Simulation summary

According to r²SCAN+rVV10, amorphous germanium-antimony-selenium-sulfur (12 at.% Ge, 22 at.% Sb, 13 at.% Se and 53 at.% S) (remark: a learned potential made the glass; its conductivities tend to be high) has a Cahill-Pohl minimum thermal conductivity at room temperature of 0.31 W m⁻¹ K⁻¹, a glass-limit thermal conductivity from Cahill's formula for T ≫ Θ_D of 0.31 W m⁻¹ K⁻¹, a compressional wave velocity of 2.50 km s⁻¹ and a shear sound velocity of 1.36 km s⁻¹.
At the r²SCAN+rVV10 level, amorphous Zr85Ba15 oxynitride with 20% N (remark: a learned potential made the glass) shows a Cahill-Pohl minimum thermal conductivity at room temperature of 0.96 W m⁻¹ K⁻¹, a glass-limit thermal conductivity from Cahill's formula for T ≫ Θ_D of 1.1 W m⁻¹ K⁻¹, a compressional wave velocity of 5.49 km s⁻¹ and a shear sound velocity of 2.87 km s⁻¹.